Calculated properties

TaRh (space group Cmcm) by HSE06 => ΔE_f -0.63 eV atom⁻¹
RbKLi₂Se₂ (space group P4mm) by PBEsol => ΔE_f -1.21 eV atom⁻¹
Sr3CaMg6Ga2 (space group R3m) by SCAN (remark: doubtful: it includes the strain energy of another functional's geometry) => ΔE_f -0.20 eV atom⁻¹
CaPt3ZnAl (space group P2/m) by PET-OMat-S (machine-learned potential) => ΔE_f -0.82 eV atom⁻¹
ZrNb5C6 (space group P4/mmm) by HSE06 (remark: doubtful: it includes the strain energy of another functional's geometry) => ΔE_f -0.74 eV atom⁻¹
Ba₂Ca₂IBr₇ (space group Cm) by rev-vdW-DF2 => ΔE_f -2.31 eV atom⁻¹
IrZnIn₂ (space group P6₃/mmc) by PET-OMAD-S (machine-learned potential) => ΔE_f -0.14 eV atom⁻¹
MgTaIr₂ (space group P4/mmm) by LDA (remark: doubtful: it includes the strain energy of another functional's geometry) => ΔE_f -0.50 eV atom⁻¹